DFT results

NaLiPb2S3 (Cm) by PBEsol (remark: doubtful: the cell and its end members may not have kept one structure) → E_mix (ref. Na2Pb2S3 and Li2Pb2S3, both C2/m) 19.36 meV atom⁻¹